{"compound": "InGaZnO4 with an amorphous structure", "system": "O atom (bonded to 2 In and 1 Ga; 3.38 Å from the defect) at an O vacancy (charge 0; the missing O was bonded to 1 In, 1 Ga and 1 Zn; nearest metals In at 1.6 Å, Ga at 1.7 Å, Zn at 2.2 Å, Zn at 3.0 Å and Ga at 3.6 Å)", "method": "LAK on r²SCAN geometries", "remark": "such values missed their lab check; a learned potential made the glass", "NQCC C_Q for ¹⁷O [MHz]": 5.52}